Formula; Symmetry; Case; Theory; Result
C12H10Cl2NNaO5; P-1; -; r2SCAN+rVV10; splitting of the top two valence bands 0.21 eV
lanthanum silver aluminum germanide (La2AgAl4Ge3); P-4m2; -; DFT-r2SCAN; "3p-projected electron count per Al site in the occupied bands 2.0; EF-referenced center of mass of the occupied Al 3p partial DOS -4.27 eV; 4s-projected electron count per Ge site in the occupied bands 1.3; EF-referenced center of mass of the occupied Ge 4s partial DOS -9.16 eV; 4p-projected electron count per Ge site in the occupied bands 2.9; EF-referenced center of mass of the occupied Ge 4p partial DOS -3.97 eV"
Sr2InSn4 intermetallic; P2_1/m; -; DFT-r2SCAN; formation energy -0.4 eV per atom
lithium europium nitride (Li4EuN2); I4_1/amd; -; DFT-r2SCAN; "first-neighbor distance r(Li–N) 1.89 Å; first-neighbor distance r(Eu–N) 2.54 Å"
LaYAgGa intermetallic; F-43m; -; DFT-r2SCAN; "interband imaginary permittivity ε″ at 3 eV 11; interband imaginary permittivity ε″ at 5 eV 5.6"
K3YSi2O7; P63/mmc; -; DFT-r2SCAN; "electric field gradient Vzz at Y -1.93 ×10²¹ V/m²; (Vxx − Vyy)/Vzz at the Y site 0.00; electric field gradient Vzz at Si 2.50 ×10²¹ V/m²; (Vxx − Vyy)/Vzz at the Si site 0.00"
ZrCu3Zn9 intermetallic; C2/m; -; DFT-r2SCAN; "Cu–Cu nearest-neighbor distance 2.44 Å; first-neighbor distance r(Cu–Zn) 2.44 Å; first-neighbor distance r(Zr–Zn) 2.98 Å"
calcium titanium telluride (CaTi4Te8); R-3m; -; r2SCAN+rVV10; density of states at the Fermi level 0.56 per eV per atom
Sn2NaSbCl8; P2/m; 121Sb Mössbauer spectroscopy; r2SCAN+rVV10; "Sb isomer shift relative to InSb -10.55 mm/s; Mössbauer quadrupole coupling of antimony -1.53 mm/s; electric field gradient Vzz at Sb 3.50 ×10²¹ V/m²; (Vxx − Vyy)/Vzz at the Sb site 0.74"
cubic Ba2BiTaO6; Fm-3m; -; DFT-r2SCAN; splitting of the top two valence bands 1.74 eV
double perovskite RuTbSr2O6; -; -; DFT-r2SCAN; "elastic shear modulus 71.5 GPa; Young modulus 185 GPa; ν 0.29; theoretical density 6.40 g cm⁻³; incompressibility K 150 GPa; universal anisotropy index (5G_V/GR + KV/KR − 6) 0.37"
lanthanum manganese telluride (La6MnTe2); P-62m; -; r2SCAN+rVV10; "C11 69.4 GPa; C12 33.9 GPa; C13 29.6 GPa; C33 52.7 GPa; C44 30.2 GPa"